Calculated properties

[r²SCAN] MgBe2Te3 in Cc, (22-1) surface: surface energy = 0.49 J/m2
[r²SCAN] Zn4BeS5 in I-4m2, (101) surface: surface energy = 0.66 J/m2